When a C-for-Si substitution adjacent to a Hf-for-Si substitution in beta-silicon nitride (charge -2, C1 symmetry) is calculated with HSE06 at r2SCAN's lattice, the smallest bond length r(C–N) at the defect centre is 1.304 Å.